Simulation summary

| Compound | Space group | System | Method | Remark | Result |
|---|---|---|---|---|---|
| hydroxylated α-Al2O3(0001), with 15.3 bridging OH per nm² | - | reaction (O)2AlMe* + H2O → (O)2Al(OH)* + CH4 (co-reactant's ligand exchange; following O-H* + AlMe3 → O-AlMe2* + CH4 and then O-H* + O-AlMe2* → (O)2AlMe* + CH4; the grafted Al is bonded to two O and one OH of the surface), 1.37 nm² cell | HSE06-D3(BJ)//r2SCAN+rVV10 | not checked against measurements | binding energy before reaction (negative if bound) -0.66 eV; E(separated products) − E(separated reactants) -1.44 eV; E(adsorbed products) − E(separated reactants), before desorption -1.64 eV; ΔE_des of the gaseous product 0.20 eV |
| gaseous AlMe2(nBu) | - | name: butyldimethylaluminium | binary-encounter-Bethe (BEB) theory on G0W0 levels//ωB97X-D3(BJ) | this method missed its lab check | total electron-impact ionization cross section at the peak 22.0 Å² |
| V2N | P-31m | Zn migration by the vacancy mechanism, on V's site, paired with a vacancy of V | RPBE on r2SCAN geometries | the same calculation in r2SCAN missed its lab check; a structure wasn't relaxed in its final electronic state | diffusion activation energy at constant vacancy concentration 2.36 eV |
| fluorinated wz-ZnO(10-10), 11.9 F nm⁻² | - | ligand transfer F* + CH3COCl → Cl* + CH3COF, which hands Cl to a top Zn atom (originally bonded to 4 F and 1 O), 1.34 nm² cell | r2SCAN+rVV10 | this method missed its lab check on barriers; a higher saddle may lie on the way; the barrier may be largely the molecule's release from another site; the surface is metastable, as it has a lower form | ΔE_TS (relative to the separated reactants) -0.58 eV; E_TS − E_products(ads) 0.54 eV |
| monoclinic ZrO2 | P2_1/c | complex formed by fluorine at the oxygen position and germanium at the zirconium position, charge 0, spin 1/2, on the O site with 3 Zr at a mean 2.09 Å, about C1 symmetry, nucleus: O with 1 Ge at 1.83 Å and 2 Zr at 2.07 to 2.17 Å, 1.83 Å from the atom with the most spin | HSE06 | this charge is never the stable one | PAW-sphere p spin population of the atom 0.055 electrons |
| gaseous NiCl2(OMe2) | - | name: dichloro(dimethyl ether)nickel | G0W0@ωB97X-D3(BJ)//ωB97X-D3(BJ) | not checked against measurements | binding energy of the occupied level numbered 7 from the HOMO, degenerate sets counted once 11.3 eV; binding energy of the occupied level numbered 8 from the HOMO, degenerate sets counted once 11.6 eV; binding energy of the occupied level numbered 9 from the HOMO, degenerate sets counted once 11.7 eV; binding energy of the occupied level numbered 10 from the HOMO, degenerate sets counted once 11.8 eV; binding energy of the occupied level numbered 11 from the HOMO, degenerate sets counted once 11.9 eV; binding energy of the occupied level numbered 12 from the HOMO, degenerate sets counted once 11.9 eV |
| Ga(CH3)2I + HI → Ga(CH3)I2 + CH4 (gas-phase protonolysis) | - | - | ωB97M-V//ωB97X-D3(BJ) | - | enthalpy of reaction at 298 K -133.1 kJ mol⁻¹; Δ_rG(100 °C, 1 bar) -129.8 kJ mol⁻¹; Δ_rG(200 °C, 1 bar) -128.7 kJ mol⁻¹; Δ_rG(300 °C, 1 bar) -127.4 kJ mol⁻¹; Δ_rG(400 °C, 1 bar) -126.0 kJ mol⁻¹ |
| reaction N2H4* → 2 NH2* on Ir(211) precovered with 1.6 (MeCp) per nm² | - | 1.82 nm² cell | rev-vdW-DF2 | this method missed its lab check on clean surfaces' barriers; the clean surface's cell may differ in width | transition-state destabilisation relative to the clean surface, both energies referenced to the gas (positive = less stable) 0.43 eV |
| Ti2CN | I41/amd | Ni migration by the vacancy mechanism, an ordered alloy, on Ti's site, paired with a vacancy of Ti | PBEsol on r2SCAN geometries | the same calculation in r2SCAN missed its lab check | diffusion activation energy at constant vacancy concentration 3.26 eV |
| aqueous Zr(OH)3-OZr(OH)3 + HF2⁻ reaction (Zr–O cleavage, ZrO2 cluster model) | - | 2 further explicit waters, etchant at 1 mol/L, a path on which the metal first binds the new group | B3LYP-D4/C-PCM | this method missed its lab check; the metal has fewer neighbors than in many solids, so may react far more easily than its film; the metal may hold too few waters; ωB97M-V's barriers on metals are below measured ones; forms with a further bridge, which can be much lower, were left out | ΔG at 25 °C from the lower to the upper of the two points defining the ωB97M-V barrier 56.6 kJ mol⁻¹ |
| low quartz (SiO2) | - | complex formed by carbon at the silicon position and zirconium at the silicon position, charge +1, spin 1/2, about C1 symmetry, nucleus: C with 3 O at 1.25 to 1.30 Å, part of the defect, 2.61 Å from the atom with the most spin | r2SCAN on HSE06 geometries | in a test radical the isotropic part was over 25% off the all-electron value | A_iso(¹³C) -0.33 MHz; dipolar ¹³C hyperfine coupling constant T (A∥ = a_iso + 2T) 1.01 MHz |
| Si-substituted GaAlAs2 (P-4m2, 6.25% of the As sublattice, dopant concentration 1.4×10²¹ cm⁻³) | - | ordered alloy, periodic array of neutral dopants, at the undoped r2SCAN lattice, no spin-orbit coupling | TASK on r2SCAN geometries | not checked against measurements | number of valence-band holes per acceptor 1 |